[rev-vdW-DF2] CHCHCCHCH + O → CHCHCCHC + OH reaction with all species adsorbed on Rh(100): C-H separation at the saddle point for the dissociating bond = 1.38 Å, forming H-O bond distance at the TS = 1.25 Å, ν‡ (magnitude of the imaginary frequency, fixed slab) = 1474 1/cm, net Bader charge on the adsorbate in the activated complex = -1.15 e, change in forward activation energy on including zero-point energy = -0.12 eV
[HSE] MgO (magnesium oxide), Li on the Mg site (Li_Mg), net spin 1 μB at charge 0 and 0 μB at charge -1: ΔQ (0/-1) = 1.24 amu^½ Å, peak atomic displacement for the 0/-1 charge-state pair = 0.19 Å
[r²SCAN+rVV10] H-terminated Ge(111) (one H per surface Ge atom), etch step (*Ge)GeF3 + HCl(g) → *GeH + GeClF3(g) (HCl breaking the last Ge-Ge back bond; once the site has reacted with 2 HF), 1.25 nm² cell: change in zero-point energy from the adsorbed reactant to the transition state = -0.09 eV, vibrational zero-point correction to the saddle-point energy relative to the infinitely separated reactants = -0.04 eV, ZPE(adsorbed reactant state) − ZPE(separated reactants) = 0.04 eV
[HISS] amorphous gallium zinc oxide (Ga:Zn = 1:2 in atomic ratio) with interstitial oxygen, at a site where it rests at charge 0 as a peroxide ion, with O bonded to Ga at 1.86 Å, Zn at 2.09 Å, and O bonded to Zn at 1.91 Å, Zn at 2.12 Å (remark: a learned potential made the glass; not checked against measurements, and a related check on crystals missed; a single hole may be bound too weakly; one site in one model; includes a lasting rearrangement of the glass; a lower form of another sort isn't counted): (0/−1) CTL below the CBM = 1.36 eV, (−1/−2) CTL below the CBM = 2.04 eV, (0/−1) CTL above the VBM = 2.30 eV, (−1/−2) CTL above the VBM = 1.61 eV